First-principles data

compound; symmetry; case; theory; result
orthorhombic MgAgAl; Cmcm; at the lattice parameters of MgCuAl; r2SCAN+D3(BJ); DOS near E_F (about ±0.2 eV) 0.263 states/eV per atom
hexagonal Sc2N; P6_3mc; +1.2% equibiaxial strain in (11-20); DFT (r2SCAN); "DOS near E_F (about ±0.2 eV) 0.725 states/eV per atom; energy relative to the unstrained structure 3.323 meV/atom; mean in-plane stress σ_∥ (positive = tensile) 2.655 GPa"